Calculations on a lattice P atom given an initial recoil energy in gallium monophosphide (GaP) (No. 216) (bonded to 4 Ga, 144-atom cell at 0 K, kicked along [0.75 0.4 1], 54° from pointing at a bonded neighbour, on a line that passes 1.3 Å from the P atom 3.6 Å ahead) with r²SCAN molecular dynamics (remark: not checked against measurements; the damage lies in a narrow window, as a stronger kick left none; from the kinematics of one head-on collision with a free atom) yield an E$_{min}$ of Xe ions to transfer E$_{d}$ (any surviving defect) of 22.2 eV and an electron beam energy threshold for any lasting displacement damage of 166 keV.